{"compound": "InCu3Ga4O8", "space_group": "Pmm2", "system": "Zn substituting for Ga (site 1 of 2), 1 in 8", "method": "LDA", "remark": "doubtful: it includes the strain energy of another functional's geometry", "substitutional energy [eV]": 1.51}
{"compound": "CrFe4Ir", "space_group": "F-43m", "system": "Co substituting for Ir, 1 in 4", "method": "HSE", "substitutional energy [eV]": 1.15}